DFT results

| crystal | symmetry | functional | result |
|---|---|---|---|
| Ti4Mn3LaO12 | Im-3 | r2SCAN+U | number of 3d electrons per titanium atom in filled states 2.0; E_F-referenced center of mass of the occupied Ti 3d partial DOS -5.83 eV; number of 2p electrons per oxygen atom in filled states 5.0; E_F-referenced center of mass of the occupied O 2p partial DOS -5.56 eV |
| La12Ni5Zn | Immm | DFT-r2SCAN | number of 5d electrons per lanthanum atom in filled states 2.3; E_F-referenced center of mass of the occupied La 5d partial DOS -1.48 eV; number of 4f electrons per lanthanum atom in filled states 0.2; E_F-referenced center of mass of the occupied La 4f partial DOS -1.36 eV; number of 3d electrons per nickel atom in filled states 8.8; E_F-referenced center of mass of the occupied Ni 3d partial DOS -2.15 eV |
| Ca2RhPd3Ge4 | P-4m2 | DFT-r2SCAN | number of 4d electrons per rhodium atom in filled states 8.4; E_F-referenced center of mass of the occupied Rh 4d partial DOS -2.91 eV; number of 4d electrons per palladium atom in filled states 9.3; E_F-referenced center of mass of the occupied Pd 4d partial DOS -3.84 eV; number of 4s electrons per germanium atom in filled states 1.5; E_F-referenced center of mass of the occupied Ge 4s partial DOS -8.92 eV |
| Co2LaSbN | Cmcm | DFT-r2SCAN | number of 5s electrons per antimony atom in filled states 1.5; E_F-referenced center of mass of the occupied Sb 5s partial DOS -10.46 eV; number of 5p electrons per antimony atom in filled states 3.6; E_F-referenced center of mass of the occupied Sb 5p partial DOS -3.95 eV; number of 2p electrons per nitrogen atom in filled states 4.1; E_F-referenced center of mass of the occupied N 2p partial DOS -4.23 eV |
| La2MnIr3As4 | P-4m2 | DFT-r2SCAN | number of 5d electrons per lanthanum atom in filled states 2.2; E_F-referenced center of mass of the occupied La 5d partial DOS -2.93 eV; number of 4f electrons per lanthanum atom in filled states 0.2; E_F-referenced center of mass of the occupied La 4f partial DOS -1.85 eV; number of 3d electrons per manganese atom in filled states 5.5; E_F-referenced center of mass of the occupied Mn 3d partial DOS -3.26 eV |
| RuNiLa2 | Amm2 | DFT-r2SCAN | number of 4d electrons per ruthenium atom in filled states 7.5; E_F-referenced center of mass of the occupied Ru 4d partial DOS -1.65 eV |
| In4SbS8 | Cm | r2SCAN+rVV10 | number of 5s electrons per indium atom in filled states 0.9; E_F-referenced center of mass of the occupied In 5s partial DOS -6.30 eV; number of 5p electrons per indium atom in filled states 1.5; number of 5s electrons per antimony atom in filled states 1.7; E_F-referenced center of mass of the occupied Sb 5s partial DOS -9.08 eV; number of 5p electrons per antimony atom in filled states 2.4 |
| RbK2AlAs2 | Ibam | r2SCAN+rVV10 | number of 4p electrons per rubidium atom in filled states 6.0; centroid of the occupied Rb 4p PDOS (E_VBM = 0) -12.44 eV; number of 3p electrons per potassium atom in filled states 6.0; centroid of the occupied K 3p PDOS (E_VBM = 0) -14.80 eV; number of 3p electrons per aluminum atom in filled states 1.9; number of 4s electrons per arsenic atom in filled states 1.6 |
| MgNiCo5O12 | P1 | r2SCAN+U+rVV10 | number of 3d electrons per nickel atom in filled states 8.0; centroid of the occupied Ni 3d PDOS (E_VBM = 0) -3.80 eV; number of 3d electrons per cobalt atom in filled states 7.0; centroid of the occupied Co 3d PDOS (E_VBM = 0) -2.87 eV; number of 2p electrons per oxygen atom in filled states 4.9; centroid of the occupied O 2p PDOS (E_VBM = 0) -3.22 eV |
| PtPd2Sb4 | C2/m | DFT-r2SCAN | number of 4d electrons per palladium atom in filled states 9.3; E_F-referenced center of mass of the occupied Pd 4d partial DOS -3.67 eV; number of 5d electrons per platinum atom in filled states 9.0; E_F-referenced center of mass of the occupied Pt 5d partial DOS -4.13 eV; number of 5s electrons per antimony atom in filled states 1.7; E_F-referenced center of mass of the occupied Sb 5s partial DOS -9.55 eV |
| ordered W0.25Mo0.75Te0.5Se1.5 | P3m1 | r2SCAN+rVV10 | number of 5d electrons per tungsten atom in filled states 5.0; centroid of the occupied W 5d PDOS (E_VBM = 0) -3.39 eV; number of 4d electrons per molybdenum atom in filled states 5.3; centroid of the occupied Mo 4d PDOS (E_VBM = 0) -2.97 eV; number of 5s electrons per tellurium atom in filled states 1.8; centroid of the occupied Te 5s PDOS (E_VBM = 0) -11.37 eV |
| Ca2SiS4 | Pnma | DFT-r2SCAN | number of 3p electrons per silicon atom in filled states 2.2; number of 3p electrons per sulfur atom in filled states 5.1; centroid of the occupied S 3p PDOS (E_VBM = 0) -1.61 eV |
| Ga7Co5La | Imm2 | DFT-r2SCAN | number of 5d electrons per lanthanum atom in filled states 2.6; E_F-referenced center of mass of the occupied La 5d partial DOS -3.06 eV; number of 4f electrons per lanthanum atom in filled states 0.2; E_F-referenced center of mass of the occupied La 4f partial DOS -1.88 eV; number of 3d electrons per cobalt atom in filled states 7.8; E_F-referenced center of mass of the occupied Co 3d partial DOS -2.57 eV |
| RbCeZnTe3 | Cmcm | r2SCAN+rVV10 | number of 4p electrons per rubidium atom in filled states 6.0; centroid of the occupied Rb 4p PDOS (E_VBM = 0) -11.65 eV; number of 5d electrons per cerium atom in filled states 1.9; number of 4f electrons per cerium atom in filled states 1.3; centroid of the occupied Ce 4f PDOS (E_VBM = 0) -0.18 eV; number of 3d electrons per zinc atom in filled states 10 |
| Fe2Sc2C3 | C2/m | DFT-r2SCAN | number of 3d electrons per scandium atom in filled states 1.8; number of 3d electrons per iron atom in filled states 6.6; E_F-referenced center of mass of the occupied Fe 3d partial DOS -3.08 eV; number of 2p electrons per carbon atom in filled states 3.4; E_F-referenced center of mass of the occupied C 2p partial DOS -3.94 eV |
| ordered CaMg1.5Cd0.5 | P63/mmc | DFT-r2SCAN | number of 4d electrons per cadmium atom in filled states 10; E_F-referenced center of mass of the occupied Cd 4d partial DOS -8.89 eV |
| Y6As2P3Se | C2/m | DFT-r2SCAN | number of 4d electrons per yttrium atom in filled states 2.0; number of 4s electrons per arsenic atom in filled states 1.5; E_F-referenced center of mass of the occupied As 4s partial DOS -10.87 eV; number of 4p electrons per arsenic atom in filled states 4.0; E_F-referenced center of mass of the occupied As 4p partial DOS -2.73 eV; number of 3p electrons per phosphorus atom in filled states 4.0 |
| Sc8Ru2Zn | Imm2 | DFT-r2SCAN | number of 3d electrons per scandium atom in filled states 1.9; E_F-referenced center of mass of the occupied Sc 3d partial DOS -1.42 eV; number of 4d electrons per ruthenium atom in filled states 7.6; E_F-referenced center of mass of the occupied Ru 4d partial DOS -2.16 eV; number of 3d electrons per zinc atom in filled states 9.9; E_F-referenced center of mass of the occupied Zn 3d partial DOS -7.23 eV |
| ZrHf2As | Cmcm | DFT-r2SCAN | number of 4p electrons per arsenic atom in filled states 3.7; E_F-referenced center of mass of the occupied As 4p partial DOS -4.22 eV |
| CoFeSrP2 | I-4m2 | DFT-r2SCAN | number of 3d electrons per iron atom in filled states 7.1; E_F-referenced center of mass of the occupied Fe 3d partial DOS -2.18 eV; number of 3d electrons per cobalt atom in filled states 8.0; E_F-referenced center of mass of the occupied Co 3d partial DOS -2.42 eV; number of 3p electrons per phosphorus atom in filled states 4.0; E_F-referenced center of mass of the occupied P 3p partial DOS -4.49 eV |
| Rh3SeI7 | P3m1 | r2SCAN+rVV10 | number of 4d electrons per rhodium atom in filled states 8.0; centroid of the occupied Rh 4d PDOS (E_VBM = 0) -2.35 eV; number of 4p electrons per selenium atom in filled states 4.2; centroid of the occupied Se 4p PDOS (E_VBM = 0) -3.05 eV; number of 5p electrons per iodine atom in filled states 5.1; centroid of the occupied I 5p PDOS (E_VBM = 0) -2.69 eV |
| ReFr2F7 | C2/c | DFT-r2SCAN | number of 5d electrons per rhenium atom in filled states 4.0; centroid of the occupied Re 5d PDOS (E_VBM = 0) -4.83 eV; number of 2p electrons per fluorine atom in filled states 5.6; centroid of the occupied F 2p PDOS (E_VBM = 0) -4.68 eV |
| Heusler GaNbNi2 | - | DFT-r2SCAN | number of 3d electrons per nickel atom in filled states 8.8; E_F-referenced center of mass of the occupied Ni 3d partial DOS -2.25 eV; number of 4d electrons per niobium atom in filled states 4.4; E_F-referenced center of mass of the occupied Nb 4d partial DOS -3.18 eV; number of 4s electrons per gallium atom in filled states 1.1; E_F-referenced center of mass of the occupied Ga 4s partial DOS -7.91 eV |
| Ni14RhPt | Amm2 | DFT-r2SCAN | number of 3d electrons per nickel atom in filled states 8.8; E_F-referenced center of mass of the occupied Ni 3d partial DOS -2.28 eV; number of 4d electrons per rhodium atom in filled states 8.4; E_F-referenced center of mass of the occupied Rh 4d partial DOS -3.18 eV; number of 5d electrons per platinum atom in filled states 9.0; E_F-referenced center of mass of the occupied Pt 5d partial DOS -4.34 eV |
| V15WFe4 | P4/mmm | DFT-r2SCAN | number of 3d electrons per vanadium atom in filled states 4.0; E_F-referenced center of mass of the occupied V 3d partial DOS -1.54 eV; number of 5d electrons per tungsten atom in filled states 5.2; E_F-referenced center of mass of the occupied W 5d partial DOS -2.31 eV; number of 3d electrons per iron atom in filled states 6.8; E_F-referenced center of mass of the occupied Fe 3d partial DOS -2.38 eV |
| LaZn2 | Imma | DFT-r2SCAN | number of 5d electrons per lanthanum atom in filled states 2.9; E_F-referenced center of mass of the occupied La 5d partial DOS -1.76 eV; number of 4f electrons per lanthanum atom in filled states 0.2; E_F-referenced center of mass of the occupied La 4f partial DOS -1.11 eV; number of 3d electrons per zinc atom in filled states 9.9; E_F-referenced center of mass of the occupied Zn 3d partial DOS -7.20 eV |
| Ir2NiSc4 | R-3m | DFT-r2SCAN | number of 3d electrons per scandium atom in filled states 1.9; E_F-referenced center of mass of the occupied Sc 3d partial DOS -2.27 eV; number of 3d electrons per nickel atom in filled states 8.9; E_F-referenced center of mass of the occupied Ni 3d partial DOS -1.85 eV; number of 5d electrons per iridium atom in filled states 8.2; E_F-referenced center of mass of the occupied Ir 5d partial DOS -2.96 eV |
| Pt3PdSb8 | R-3 | DFT-r2SCAN | number of 5p electrons per antimony atom in filled states 3.3; E_F-referenced center of mass of the occupied Sb 5p partial DOS -3.30 eV |
| Fe2Ti3VP6O24 | P1 | r2SCAN+U | number of 3d electrons per iron atom in filled states 6.1; centroid of the occupied Fe 3d PDOS (E_VBM = 0) -4.72 eV; number of 3d electrons per titanium atom in filled states 1.9; centroid of the occupied Ti 3d PDOS (E_VBM = 0) -5.70 eV; number of 3d electrons per vanadium atom in filled states 3.0; centroid of the occupied V 3d PDOS (E_VBM = 0) -3.17 eV |
| Ga6Al | P4/mmm | DFT-r2SCAN | number of 4s electrons per gallium atom in filled states 1.2; E_F-referenced center of mass of the occupied Ga 4s partial DOS -5.64 eV; number of 4p electrons per gallium atom in filled states 1.9; E_F-referenced center of mass of the occupied Ga 4p partial DOS -4.31 eV; number of 3p electrons per aluminum atom in filled states 1.8; E_F-referenced center of mass of the occupied Al 3p partial DOS -4.91 eV |
| NpCdRbTe3 | P21/m | r2SCAN+rVV10 | number of 4p electrons per rubidium atom in filled states 6.0; centroid of the occupied Rb 4p PDOS (E_VBM = 0) -11.76 eV; number of 4d electrons per cadmium atom in filled states 10; centroid of the occupied Cd 4d PDOS (E_VBM = 0) -9.34 eV; number of 6d electrons per neptunium atom in filled states 2.0; number of 5f electrons per neptunium atom in filled states 4.2 |
| GaNiIr2 | P4/mmm | DFT-r2SCAN | number of 5d electrons per iridium atom in filled states 8.1; E_F-referenced center of mass of the occupied Ir 5d partial DOS -3.40 eV; number of 3d electrons per nickel atom in filled states 8.7; E_F-referenced center of mass of the occupied Ni 3d partial DOS -2.42 eV; number of 4s electrons per gallium atom in filled states 1.1; E_F-referenced center of mass of the occupied Ga 4s partial DOS -8.40 eV |